At the DFT (PBEsol) level, TaFe₂In [Fm3̄m] shows a min. optical phonon freq. at Γ (imag. as negative) of 166.4 cm^-1.
At the rVV10 level, Ta2VCo2Cu [C2/m] shows a DOS near EF (about ±0.2 eV) of 1.139 states/eV per atom.
According to HSE06 hybrid DFT, Au₃Ag [Fmmm] has a calculated VBM–CBM gap of 0.00 eV.
At the rev-vdW-DF2 level, HgHfO₃ [R3̄c] shows a hole effective mass mh* harmonically averaged over directions of 3.342 m_0.
According to r²SCAN+D3(BJ)-ATM, RbSrCO₃F [P6̄m2] (+1% (101̄0) biaxial strain) has a calculated smallest direct gap of 4.755 eV.
According to TASK, Rb₂PdF₃Cl [Amm2] (shear strain of +4.5% between the [001] and [010] directions) has a calculated VBM–CBM gap of 2.39 eV.
According to MS2, rock-salt InP [Fm-3m] has a DOS near EF (about ±0.2 eV) of 0.499 states/eV per atom and a mean Fermi speed of 7.076 10⁵ m/s.
According to DFT (PBEsol), CdHg₂ZnS₄ [R3m] has an elastic stiffness constant C33 of 108.7 GPa, an elastic stiffness constant C44 of 16.53 GPa, a Hill-averaged Poisson ratio of 0.366, a longitudinal acoustic velocity (polycrystalline average) of 3.765 km/s, a transverse elastic wave velocity in the polycrystal of 1.730 km/s and a θD from elastic constants of 202.4 K.
At the r2SCAN meta-GGA level, IrAl₅ [Pmmm] (+0.8% (010) biaxial strain) shows a DOS near EF (about ±0.2 eV) of 0.340 states/eV per atom, an E_strained − E_unstrained of 1.302 meV/atom and an avg. in-plane stress (+ = tension) of 1.701 GPa.
At the r2SCAN meta-GGA level, ordered Ga₀.₈Al₀.₂N [Imm2] shows an average volume per atom of 11.2 Å^3/atom.
At the DFT (PBEsol) level, Hf₂ZrIn [P4/mmm] shows an elastic stiffness constant C13 of 92.49 GPa, an elastic stiffness constant C33 of 128.2 GPa, an elastic stiffness constant C44 of 73.00 GPa, a Hill-averaged Poisson ratio of 0.303, a longitudinal acoustic velocity (polycrystalline average) of 3.967 km/s and a transverse elastic wave velocity in the polycrystal of 2.107 km/s.
According to r²SCAN+SOC, Mg₂TaCu [I4/mmm] has a ΔEf of 0.29 eV atom⁻¹.